## strontium metatantalate (SrTa2O6) [No. 60]
HSE06 results
computed minimum direct band gap: 6.00 eV
computed E_g (with SOC): 5.93 eV
measured: SrTa2O6 (orthorhombic, Pnma): band gap 4.4 eV; SrTa2O6 (phase not stated): band gap 4.4 eV (powder)

## AgCoP2Se6 [P2/c]
r2SCAN+rVV10 results
computed electronic band gap: 1.02 eV

## calcium lanthanum hydride (CaLaH5) [No. 156]
r2SCANh results
computed electronic band gap: 0.93 eV

## magnesium cobalt fluoride (MgCoF6) [No. 14]
r2SCAN+U results
average volume per atom: 11.5 Å^3/atom

## potassium trichloride (KCl3) [No. 10]
r²SCAN results
average volume per atom: 32.6 Å^3/atom

## Cs2AuICl6 [No. 12]
r2SCAN+rVV10 results
average volume per atom: 33.7 Å^3/atom

## lithium copper vanadium oxide (LiCu2VO4) [No. 31]
r²SCAN results
ΔE_f: -1.75 eV/atom

## CsLa2Br4Cl [No. 140]
r2SCAN+rVV10 results
magnetic moment: 0.00 μB per atom